Formula & Symmetry & System & Functional & Result & observed \\
\hline
TaWS$_3$Te & - & atomically thin sheet & hybrid DFT (HSE06) & D(E) averaged from about 0.4 eV below to about 0.4 eV above E$_F$ 0.371 states/eV per atom & - \\
Al$_2$S$_3$ & No. 109 & - & DFT-PBEsol & heat of formation -1.04 eV per atom & Al2S3 (P61): formation enthalpy -724 kJ/mol (single crystal, 298 K) \\